DFT results

[DFT-PBEsol] Cs₂F₃Na (space group P3̄m1, No. 164): bulk modulus = 29 GPa